Formula  Symmetry  System  Functional  Remark  Result
hydroxylated monoclinic ZrO2 (-111) facet with 4.5 μ-OH groups per nm²  -  C atom (bonded to O, and to Zr of the surface) of intact adsorbed CO, coverage 0.75 per nm²  HSE06 ΔSCF on r2SCAN+rVV10 geometries  not checked against measurements; less sure, as electrons probably drifted into a level that the hole pulls down  core-level C 1s binding-energy shift (relative to C bonded to O in gaseous CO) -2.50 eV
monoclinic hafnium dioxide  -  In-for-Hf substitution neighboring a Si-for-Hf substitution, charge 0, spin 1/2, about C1 symmetry, nucleus: Si with 5 O at 1.67 to 1.84 Å, part of the defect, 1.73 Å from the atom with the most spin  DD-PBE0 on HSE06 geometries  a lower, rearranged state exists  net spin on the atom (in its Voronoi cell) -0.004 electrons
pristine W(110) after an uptake of 21.2 H atoms nm⁻²  -  recoil ejection of WH from the surface, kick along the outward normal to the group WH as a whole with ligands that it shared with its neighbours, which has 10 W-W, 3 W-H and 1 H-W bonds to the surface and whose W lies 1.21 Å below the highest atom, 0.85 nm² cell at 0 K, one trajectory after a recoil of 10.95 eV, the departing fragment being the kicked atoms with any ligands that hung on them, less any that have broken away  r2SCAN molecular dynamics  -  rise of the departing fragment (at 16.19 fs) 0.53 Å; rise of the departing fragment (at 33.79 fs) 1.06 Å; rise of the departing fragment (at 51.39 fs) 1.53 Å; rise of the departing fragment (at 73.39 fs) 2.04 Å; rise of the departing fragment (at 97.59 fs) 2.51 Å; rise of the departing fragment (at 134.99 fs) 3.02 Å
O2 as a molecular interstitial in an amorphous oxide with cation composition Ga:Zn = 5:1  -  mean over sites beside voids  HSE06 (relaxed in HSE06) + transition-state theory with r2SCAN prefactors  a learned potential made the glass; not checked against measurements; it may sooner change its charge at most sites; a lower hop is often missed; one hop doesn't show how mobile it is  log10 of the lowest-barrier hop's rate per second (charge 0, O2 moves to another place, at 100 °C) -12.1; log10 of the lowest-barrier hop's rate per second (charge 0, O2 moves to another place, at 250 °C) -5.0; log10 of the lowest-barrier hop's rate per second (charge 0, O2 moves to another place, at 400 °C) -1.2
diamond cubic Si  Fd-3m  Au on Si's site next to interstitial Li, in its lowest form at each charge  HSE  the spin is unsure  relaxation volume (charge 0) 8.9 Å³; slope of the formation energy with tensile biaxial strain in the (001) plane (charge 0) -69 meV/%; slope of the formation energy with tensile strain under uniaxial stress along [110] (charge 0, minimum over orientations) -61 meV/%; slope of the formation energy with tensile strain under uniaxial stress along [110] (charge 0, maximum over orientations) -3 meV/%
4H-SiC(0001) with 1 ML OH (one per top Si)  -  reaction O-H* + Si2Cl6 → O-Si(SiCl3)Cl2* + HCl (first ligand exchange; SiCl3 = trichlorosilyl), 0.98 nm² cell  r2SCAN+rVV10  on the hexagonally stacked one of this polytype's two terraces  length of the new Si-O bond in the product 1.61 Å; length of the new H-O bond in the product 0.97 Å
H interstitial in an amorphous In-Ga mixed oxide (In:Ga = 1:2 by moles of metal)  -  180-atom sample no. 4  r2SCAN + transition-state theory  a learned potential made the glass; not checked against measurements  ratio of the proton's diffusivity to the deuteron's (at 100 °C) 2.3
pristine Al(111) after an uptake of 4.8 O atoms nm⁻²  -  recoil ejection of O from the surface, kick along the outward normal to the O atom, which has 3 O-Al bonds to the surface and lies 0.01 Å below the highest atom, 0.83 nm² cell at 0 K, one trajectory after a recoil of 9.763 eV  r2SCAN molecular dynamics  -  kinetic energy of the O along the normal (at 60.09 fs) 1.01 eV; kinetic energy of the O along the normal (at 76.22 fs) 0.71 eV; kinetic energy of the O along the normal (at 94.17 fs) 0.52 eV; kinetic energy of the O along the normal (at 115.17 fs) 0.36 eV
boron nitride (BN)  F-43m, cubic  C-for-N substitution neighboring a N-site vacancy, charge -1, spin 1/2, about Cs symmetry, nucleus: B with 2 N at 1.53 to 1.54 Å and 1 C at 1.56 Å, 2.53 Å from the atom with the most spin  DD-PBE0 on HSE06 geometries  -  isotropic ¹¹B hyperfine coupling a 72.5 MHz; axial ¹¹B hyperfine coupling b (A∥ = a + 2b) 8.03 MHz; quadrupole coupling eQVzz/h of ¹¹B 2.43 MHz; net spin on the atom (in its Voronoi cell) 0.127 electrons
V_O + 2 H near the a-Al2O3/a-SiO2 interface  -  0.5 Å into the amorphous SiO2 from interface 1  HSE  one site in one model; the passivant doesn't stay bonded at the defect; a nearby site is lower; a lower state of another sort isn't counted; not checked against measurements  binding energy (positive if bound) relative to 2 free H atoms (charge +1 before and after) 4.41 eV
reaction Ir(CH2CHCHCH2)(Cp)* → Ir(CH2CHCHCH2)* + (Cp)* on Ir(111) precovered with 7.4 O per nm²  -  1.61 nm² cell  harmonic transition-state theory on r2SCAN+rVV10//rev-vdW-DF2  the same calculation in rev-vdW-DF2 missed its lab check on clean surfaces' barriers; DFT didn't follow the whole path; may be too fast, as any rise to the separated fragments isn't counted  log10 of the forward rate constant in s⁻¹ (200 °C) -1.3; log10 of the forward rate constant in s⁻¹ (300 °C) 1.3; log10 of the forward rate constant in s⁻¹ (400 °C) 3.2
the reaction H2* → 2 H* on Si-terminated TaSi2(10-12) precovered with 11.8 Si per nm²  -  1.53 nm² cell  RPBE//rev-vdW-DF2  -  activation barrier from the adsorbed reactant 0.70 eV; reverse activation barrier from the separately adsorbed products 1.76 eV; energy of the transition state relative to the gas-phase reactant 0.74 eV
dipalladium silicide (Pd2Si)  P-62m, hexagonal  Pd-site vacancy  r²SCAN  not checked against measurements; the crystal distorts easily, so it may depend on the cell  migration volume (along c) 4.0 Å³
pentatitanium trisilicide (Ti5Si3)  P63/mcm, hexagonal  Mn5Si3-type structure, in shear on (01-10) along [0001], other stresses relaxed  r²SCAN  -  strain energy (at 21% shear strain) 195.1 meV/atom; strain energy (at 22.8% shear strain) 224.2 meV/atom; strain energy (at 24.5% shear strain) 254.0 meV/atom; strain energy (at 25.4% shear strain) 268.5 meV/atom; strain energy (at 26.2% shear strain) 282.3 meV/atom; strain energy (at 28% shear strain) 308.3 meV/atom
trimethylsilylated α-cristobalite SiO2(101) (2.4 OSiMe3/nm², 2.4 OH/nm²)  -  C atom (in a molecule with no bond to the surface; bonded to 2 H, N and C) of intact adsorbed (3-aminopropyl)triethoxysilane, coverage 0.61 per nm²  r2SCAN ΔSCF on r2SCAN+rVV10 geometries  not checked against measurements; one of several forms of this termination  core-level C 1s binding-energy shift (relative to C bonded to 2 H, N and C in gaseous APTES) -0.50 eV; initial-state part of the C 1s shift (relative to C bonded to 2 H, N and C in gaseous APTES) 0.39 eV; final-state (screening) part of the C 1s shift (relative to C bonded to 2 H, N and C in gaseous APTES) -0.89 eV
bare RuAl(110)  -  ordered monolayer of the thiol C11H24S (R-SH → RS* + ½ H2, R = undecyl), 5.32 molecules per nm², 2 per cell  rev-vdW-DF2  this kind of calculation missed its lab check; r2SCAN+rVV10's magnetism here may be an artefact; such tilts were far too large  mean tilt of the tails from the surface normal 26.5 degrees